First-principles data

Crystal & Case & Functional & Remark & Result \\
\hline
H-terminated Si(110) & band of the Si-H stretch of SiH bonded to three Si (2 modes per cell) at the reacting site before the step H* + H* → H2(g) (at two bonded surface atoms (Si-H and Si-H)), cell covering 1.3 square nanometres & r2SCAN+rVV10 & - & harmonic vibrational frequency of the band's lowest mode 2142 cm-1; harmonic frequency ω of the band's highest-frequency mode 2147 cm-1; harmonic vibrational wavenumber for light polarised along the surface normal 2147 cm-1; infrared absorption wavenumber (harmonic approx., in-plane field) 2142 cm-1 \\
the reaction HCl* → Cl* + H* on Mo(110) precovered with 8.0 Cl per nm² & 1.12 nm² cell & RPBE//rev-vdW-DF2 & not checked against measurements; the layer rearranges into a higher form than its reference, and a lower one may exist & reaction energy relative to isolated adsorbed species, without coadsorbate interactions -0.70 eV \\
wurtzite gallium mononitride & Li replacing Ga, charge 0, spin 1, about Cs symmetry, nucleus: N with 3 Ga at 1.95 Å and 1 Li at 2.33 Å, with the most spin, mean of 2 alike & r2SCAN on HSE06 geometries & - & ¹⁴N nuclear quadrupole coupling constant 3.20 MHz; atomic spin population (Voronoi partitioning) 0.650 electrons \\
Sc + Hf system (two neutral atoms in free space) & lowest state found, E(AB) − E(A) − E(B) & scalar-relativistic LDA & not checked against measurements; lacks spin-orbit coupling, which matters here & interaction energy at a separation of 1 Å 130.4 eV; interaction energy at a separation of 1.1 Å 81.56 eV; interaction energy at a separation of 1.2 Å 51.35 eV; interaction energy at a separation of 1.3 Å 31.80 eV; interaction energy at a separation of 1.4 Å 19.10 eV; interaction energy at a separation of 1.5 Å 10.76 eV \\